Simulation summary

Task: estimate the LDA result for Ca3Ga2O6 (space group I4/mmm) (at 6 GPa).
Answer: average ε∞ 4.051, long-wavelength index of refraction (isotropic average) 2.013 and extraordinary minus ordinary refractive index -0.043

Q: What does PBEsol give for Mg4CdZnSe6 (space group P2/m, monoclinic) (remark: doubtful)?
A: The average ε∞ is 8.227 and the long-wavelength index of refraction (isotropic average) is 2.868.

Q: What does r2SCAN+D4 give for KRbAg2O4 (space group Amm2, orthorhombic)?
A: The average ε∞ is 3.933 and the long-wavelength index of refraction (isotropic average) is 1.983.

Task: estimate the r2SCAN+D3(BJ)-ATM result for Li2BrClF8 (space group P-4) (remark: doubtful: it relaxed to a cell whose proportions differ from the given one's by over 8%).
Answer: average ε∞ 2.348, long-wavelength index of refraction (isotropic average) 1.532 and extraordinary minus ordinary refractive index -0.292

Q: What does PBEsol give for CdMg3ZnS2Te3 (space group Cm, monoclinic) (-0.8% isotropic strain within the (001) plane) (remark: doubtful)?
A: The average ε∞ is 6.223 and the long-wavelength index of refraction (isotropic average) is 2.495.

Q: What does r2SCAN+D4 give for AgZn2AlS3O (space group Cm, monoclinic)?
A: The average ε∞ is 5.310 and the long-wavelength index of refraction (isotropic average) is 2.304.

Task: estimate the PBEsol result for NaRa2O6Br (space group Fm-3m, cubic) (remark: doubtful).
Answer: average ε∞ 4.107 and long-wavelength index of refraction (isotropic average) 2.026

Q: What does PBEsol give for tetragonal double perovskite Sr2GaSbO6?
A: The average ε∞ is 4.506, the long-wavelength index of refraction (isotropic average) is 2.123 and the extraordinary minus ordinary refractive index is 0.009.

Q: What does PBEsol give for YAuSTe (space group R-3m) (remark: doubtful)?
A: The average ε∞ is 12.76 and the long-wavelength index of refraction (isotropic average) is 3.572.

Q: What does PBEsol give for InAl4SbAs4 (space group Imm2, orthorhombic) (+1.5% equibiaxial strain in (001), other strain components zero) (remark: doubtful)?
A: The average ε∞ is 11.36 and the long-wavelength index of refraction (isotropic average) is 3.370.

Q: What does PBEsol give for K2SeS (space group P63mc) (+1.5% biaxial strain in the (0001) plane) (remark: doubtful)?
A: The average ε∞ is 3.861 and the long-wavelength index of refraction (isotropic average) is 1.965.

Q: What does LDA give for Rb3RhF6 (space group R-3, rhombohedral)?
A: The average ε∞ is 2.474, the long-wavelength index of refraction (isotropic average) is 1.573 and the extraordinary minus ordinary refractive index is 0.003.

Task: estimate the r²SCAN result for ordered In0.5Ga0.5Se (space group P-1, triclinic).
Answer: average ε∞ 9.265 and long-wavelength index of refraction (isotropic average) 3.044

Q: What does PBEsol give for InGaAs2O8 (space group C2, monoclinic)?
A: The average ε∞ is 3.077 and the long-wavelength index of refraction (isotropic average) is 1.754.

Task: estimate the r²SCAN result for Na3InP2 (space group Ibam, orthorhombic) (-3% isotropic strain within the (001) plane).
Answer: average ε∞ 6.672 and long-wavelength index of refraction (isotropic average) 2.583

Q: What does r2SCAN+D3(BJ) give for CsRbNa2Zr2O6 (space group Amm2, orthorhombic)?
A: The average ε∞ is 3.104 and the long-wavelength index of refraction (isotropic average) is 1.762.

Task: estimate the SG4 result for Y2Si3N6 (space group C2/m, monoclinic).
Answer: average ε∞ 5.779 and long-wavelength index of refraction (isotropic average) 2.404

Task: estimate the r²SCAN result for Mg3Zn2S5 (space group I-4m2).
Answer: average ε∞ 4.366 and long-wavelength index of refraction (isotropic average) 2.089

Task: estimate the r²SCAN result for KAgCdS2 (space group P2/c).
Answer: average ε∞ 4.452 and long-wavelength index of refraction (isotropic average) 2.110

Q: What does r²SCAN give for SrCaSn2Te4 (space group P2/m, monoclinic)?
A: The average ε∞ is 10.40 and the long-wavelength index of refraction (isotropic average) is 3.225.

Q: What does PBEsol give for CuNbO3 (space group C2/m, monoclinic) (+1.6% isotropic strain within the (001) plane) (remark: doubtful)?
A: The average ε∞ is 6.408 and the long-wavelength index of refraction (isotropic average) is 2.531.

Q: What does r2SCAN+D3(BJ)-ATM give for foordite SnNb2O6 (-3% isotropic strain within the (001) plane)?
A: The average ε∞ is 6.379 and the long-wavelength index of refraction (isotropic average) is 2.526.

In the lab, MgGeO3 (phase not stated) shows a refractive index of 1.759 (at 589 nm, greatest principal value).
Q: What does PBEsol give for CaIrO3-type MgGeO3?
A: The average ε∞ is 4.020 and the long-wavelength index of refraction (isotropic average) is 2.005.

Q: What does r2SCAN+D3(BJ) give for Al2SiSe (space group I-42d)?
A: The average ε∞ is 8.928 and the long-wavelength index of refraction (isotropic average) is 2.988.

Q: What does PBEsol give for KBaSb (space group F-43m, cubic)?
A: The average ε∞ is 6.248, the long-wavelength index of refraction (isotropic average) is 2.500 and the extraordinary minus ordinary refractive index is 0.000.

Task: estimate the r²SCAN result for HfTiRuPtSb2 (space group Cc, monoclinic) (+2.4% [010] uniaxial strain, lateral dimensions fixed) (remark: doubtful).
Answer: average ε∞ 17.13 and long-wavelength index of refraction (isotropic average) 4.139

Q: What does EV93 give for CsRb3HFBr2 (space group Pm, monoclinic)?
A: The average ε∞ is 2.432 and the long-wavelength index of refraction (isotropic average) is 1.559.

Q: What does r²SCAN give for LaCdO2Br (space group I4mm, tetragonal)?
A: The average ε∞ is 4.070 and the long-wavelength index of refraction (isotropic average) is 2.017.

Q: What does AK13 give for CdHfO3 (space group R-3)?
A: The average ε∞ is 3.984, the long-wavelength index of refraction (isotropic average) is 1.996 and the extraordinary minus ordinary refractive index is -0.093.

Q: What does r²SCAN give for BaSrMgAs2 (space group Cm)?
A: The average ε∞ is 7.732 and the long-wavelength index of refraction (isotropic average) is 2.781.

Task: estimate the r²SCAN result for Mg2Cd2Hg2TeS5 (space group C2) (remark: doubtful).
Answer: average ε∞ 6.075 and long-wavelength index of refraction (isotropic average) 2.465

Task: estimate the r²SCAN result for Rb2TiBr6 (space group Fm-3m).
Answer: average ε∞ 3.711, long-wavelength index of refraction (isotropic average) 1.926 and extraordinary minus ordinary refractive index 0.000